{"formula": "Lu2O2HF", "sg": "R3m, rhombohedral", "xc": "OFR2", "remark": "doubtful: it includes the strain energy of another functional's geometry", "excess enthalpy over a mechanical mixture of R-3m LuOH and R-3m LuOF [meV per atom]": 13.57}